DFT results

ScTe5 in Cmcm by r2SCAN+rVV10 -> volume 33.5 Å^3/atom
Pd3Hg in I4/mmm by r²SCAN -> volume 16.1 Å^3/atom
Hf5GaSn3 in P63/mcm by r²SCAN -> bulk elastic modulus 124 GPa
ZrPdSi(1 1 2) slab in Pnma by r²SCAN -> vacuum work function 4.23 eV
grossular garnet Ca3Al2Si3O12 by PBEsol, at the ground state's structure -> estimated energy separation from the Ce³⁺ 5d state to the conduction band minimum 1.34 eV
MgScAlO4 in R3m by r²SCAN -> shear modulus of elasticity 81 GPa, E 211 GPa
LaTe3 in Cmcm by rev-vdW-DF2 -> net spin moment 0.00 μB per atom
CuGeAsS in Cc by the study of doping limits (r2SCAN, against HSE06's band edges) -> p-type Fermi-level pinning energy above the valence-band maximum -0.11 eV, n-type doping limit below the conduction band minimum 0.45 eV, lesser of the p-type doping limit above E_V and the n-type doping limit below E_C -0.11 eV
V4GaN2 in Cmcm by r²SCAN -> shear modulus of elasticity 109 GPa, E 278 GPa
ordered ZnSe0.75S0.25 in R3m by the study of doping limits (r2SCAN+rVV10, against HSE06's band edges) -> n-type doping limit below the conduction band minimum 0.02 eV, p-type Fermi-level pinning energy above the valence-band maximum -0.55 eV, lesser of the p-type doping limit above E_V and the n-type doping limit below E_C -0.55 eV
Ag2BeSiS4 in I-4 by an optimally tuned hybrid (PBE-based, with a spin-orbit correction) -> calculated energy difference ΔE_g between the smallest direct and fundamental band gaps using the optimally tuned (OT) hybrid 0.13 eV
CaBe2Ge2-type LaNi2As2(1 0 0) slab, slab: large by r²SCAN -> E_ads(C) from r2SCAN 2.86 eV, E_ads(O) from r2SCAN -1.53 eV, r²SCAN adsorption energy difference ΔE_C* − ΔE_O* 4.39 eV